Crystal, Symmetry, Method, High-frequency dielectric constant, Index of refraction, Linear birefringence, Electronic zero-frequency reflectivity R(0), Electronic polarizability volume [Å³ per formula unit]
NbI3, C2/c, HSE, 6.29, 2.51, 0.752, 0.185, 22.1